* trigonal LuCuZnAsP in P3m1: HSE calculated band gap 0.52 eV